First-principles data

1. isolated system of one neutral nickel atom and one neutral barium atom, lowest-energy state found, separate α and β spatial orbitals: scalar-relativistic MP2 (remark: unlike r2SCAN's) excess of α over β electrons at an interatomic distance of 0.6 Å 2
2. β-Si3N4(0001) with 6.0 NH2/nm² and 6.0 NH/nm², band of the twist of NH2 bonded to two Si (mixed with the Mo-N stretch of N bonded to Mo and Si; Si-N stretch of N bonded to Mo and Si; the lower in wavenumber of 2 such; one mode per cell) at the reacting site after the step N-MoF5* + NH3 → N-MoF4(NH2)* + HF (earlier: MoF6 binds at N-H and loses F as HF; one surface proton had also moved), A_cell = 1.5 nm²: r2SCAN+rVV10 (remark: such values missed their lab check in r2SCAN+rVV10; the product may have lower forms) harmonic wavenumber 1088 1/cm